amorphous TiO2 with 4.1 OH per nm², reaction C2H3O2* + H2O → AcOH + OH* at a full inhibitor layer of acetic acid (bound by AcOH + OH* → C2H3O2* + H2O; 4.1 per nm²), 1.46 nm² cell by r2SCAN+rVV10 (remark: one patch of a glass that a learned potential made) -> H-O distance at the transition state (a bond that the reaction forms) 1.27 Å, O-Ti distance at the transition state (a bond that the reaction forms) 2.25 Å, O-H distance at the transition state (a bond that the reaction breaks) 1.16 Å, C-Ti distance at the transition state (a bond that the reaction breaks) 3.02 Å, O-Ti distance at the transition state (a bond that the reaction breaks, shortest of 3) 2.01 Å, O-Ti distance at the transition state (a bond that the reaction breaks, longest of 3) 3.80 Å
amorphous HfO2 with 6.7×10¹⁴ OH/cm², reaction OH* + imidazole → N2C3H3* + H2O, 1.19 nm² of surface per supercell by r2SCAN+rVV10 (remark: one patch of a glass that a learned potential made) -> H-O distance at the transition state (a bond that the reaction forms) 1.20 Å, Hf-N distance at the transition state (a bond that the reaction forms) 2.41 Å, N-H distance at the transition state (a bond that the reaction breaks) 1.32 Å, lower bound on the transition state's imaginary frequency 697 cm-1
amorphous Al2O3 with 7.2×10¹⁴ OH/cm², reaction C3H9OSi* + H2 → C3H10OSi + H* at a full inhibitor layer of hexamethyldisilazane (bound by SiMe3(NHSiMe3) + H* → SiC3H9* + SiC3H11N; 2.7 per nm²), 1.11 nm² of surface per supercell by r2SCAN+rVV10 (remark: one patch of a glass that a learned potential made; the slab has a lower form) -> H-O distance at the transition state (a bond that the reaction forms) 1.17 Å, H-Al distance at the transition state (a bond that the reaction forms) 1.78 Å, H-H distance at the transition state (a bond that the reaction breaks) 1.10 Å, O-Al distance at the transition state (a bond that the reaction breaks) 1.92 Å, lower bound on the transition state's imaginary frequency 983 cm-1, zero-point correction to the transition-state energy (relative to the separated reactants) 0.15 eV
methylated a-SiO2 (SiOCH model) with 2.8 Si-CH3 and 1.4 OH per nm², reaction OctSH → C8H17S* + H* (by S-H scission, opening one of the surface's Si-O bonds; OctSH = 1-octanethiol), 2.90 nm² of surface per supercell by r2SCAN+rVV10 (remark: one patch of a glass that a learned potential made; the slab may have a lower form) -> H-O distance at the transition state (a bond that the reaction forms) 1.23 Å, S-Si distance at the transition state (a bond that the reaction forms) 2.35 Å, S-H distance at the transition state (a bond that the reaction breaks) 1.61 Å, O-Si distance at the transition state (a bond that the reaction breaks) 1.84 Å, lower bound on the transition state's imaginary frequency 934 cm-1
β-Si3N4(0001) with 6.0 OH and 6.0 NH per nm², carrying the product of O-H* + MoOF4 → O-MoOF3* + HF, reaction MoOF3* + H2 → MoHF3(OH)*, 1.50 nm² cell by r2SCAN+rVV10 (remark: the precursor's own reaction is doubtful; the slab has a lower form) -> H-O distance at the transition state (a bond that the reaction forms) 1.14 Å, Mo-H distance at the transition state (a bond that the reaction forms) 1.87 Å, H-H distance at the transition state (a bond that the reaction breaks) 1.22 Å, lower bound on the transition state's imaginary frequency 1315 cm-1
hydroxylated monoclinic ZrO2 (-111) surface with a bridging OH density of 4.5 nm⁻², reaction OH* + aniline → NHPh* + H2O, 1.33 nm² of surface per supercell by r2SCAN+rVV10 -> H-O distance at the transition state (a bond that the reaction forms) 1.17 Å, Zr-N distance at the transition state (a bond that the reaction forms) 2.34 Å, N-H distance at the transition state (a bond that the reaction breaks) 1.36 Å, Zr-O distance at the transition state (a bond that the reaction breaks, shorter of two) 2.23 Å, Zr-O distance at the transition state (a bond that the reaction breaks, longer of two) 3.53 Å, lower bound on the transition state's imaginary frequency 542 cm-1